Calculated properties

compound  space group  case  method  magnetic moment of Pt in the lowest-energy state [μ_B]  defect relaxation volume in the ground state [Å^3]  shortest Pt-Si distance in the lowest-energy state [Å]  shortest Pt-Ru distance in the lowest-energy state [Å]
ruthenium monosilicide (RuSi)  Pm-3m, no. 221  Pt(i) diffusion  DFT-r2SCAN  0  29.6  2.57  2.64